Computed values

According to r2SCAN, La5Au2Ge2 (space group Cmce) has a heat of formation of -0.8 eV/atom.
According to r2SCAN, YRhB4 (space group Pbam) has a volume-normalized absorption cross section of a small nanosphere in water (400–700 nm) of 12 μm²/μm³ and a volume-normalized absorption cross section of a small nanosphere in water (700–1350 nm) of 5.9 μm²/μm³.